DFT results

Task: estimate the TASK result for O-site N near the a-HfO₂/a-InGaZn₄O₇ interface (0.5 Å into the a-InGaZn₄O₇ from interface 1) (remark: one site in one model; a metastable level in HSE06; the glass itself may hold the carrier; the defect moves or rebonds away from this site; its depth differs with its charge; the same calculation in HSE06 missed its lab check).
Answer: transition level above valence band of amorphous InGaZn4O7 (+5/+4) 0.51 eV and transition level above valence band of amorphous InGaZn4O7 (+3/+2) 1.66 eV